Task: estimate the DFT-PBEsol result for C2SiTa (P3m1).
Answer: formation enthalpy 0.06 eV atom⁻¹